Calculated properties

We ran optB88-vdW on the (100) surface of ScAuAg (P4/nmm) (7.0 Å film) and found that its work function is 4.0 eV.
We ran TASK on a (100) film of SrIr2Si2 (about 8 Å thick (on the ordered crystal's own axes)) and found that its work function is 3.4 eV.
We ran r²SCAN+D3(BJ)-ATM on a (010) slab of monoclinic TiAg2Cu3Al4 (Cm, monoclinic) (slab thickness = 4.1 Å) and found that its work function is 4.4 eV.
When a (10-11) slab of rhombohedral Pd4Ag (R-3m, rhombohedral) (slab thickness = 7.1 Å) is calculated with PBEsol, the work function is 5.0 eV.
We ran r²SCAN+SOC on a (10-11) slab of hexagonal Au3Cu (P6_3/mmc, hexagonal) (slab thickness = 10.1 Å) and found that its work function is 4.8 eV.
When the (100) surface of TiWNi2Si2 (P21/m) (12.1 Å film) is calculated with PBEsol, the work function is 3.0 eV.
We ran PBEsol on a (111)-oriented film of TiAl3 (around 11 angstroms thick, outermost aluminum swapped out for cobalt) and found that its work function is 4.2 eV.
When a (110)-oriented film of Cu8Sb (film thickness ~11 Å) is calculated with r2SCAN, the work function is 4.6 eV.